{"formula": "trigonal Al2B2N2AsP", "sg": "P3m1", "case": "superlattice with a 2 + 2 repeat", "xc": "GGA-PBE", "harmonic average of the effective mass of holes over crystal directions [m₀]": 0.328}
{"formula": "niobium(IV) sulfide (NbS2)", "case": "nanosheet, 2L, parallel orientation, S eclipsing S", "xc": "r2SCAN+rVV10", "WF [eV]": 6.26}
{"formula": "LaScLu2O6", "sg": "P3m1", "case": "1 + 1 superlattice", "xc": "GGA-PBE", "harmonic average of the effective mass of holes over crystal directions [m₀]": 1.367}
{"formula": "orthorhombic NbVAsP", "sg": "Imm2", "xc": "GGA-PBEsol", "density of states within about 0.4 eV of the Fermi energy [states/eV per atom]": 0.365}